First-principles data

Ba₂CuO₇Si₂ (P-42₁m, No. 113)
functional: r2SCAN+U
crystallographic density D_x: 4.59 g/cm^3
E_compound − E_competing phases: 25 meV per atom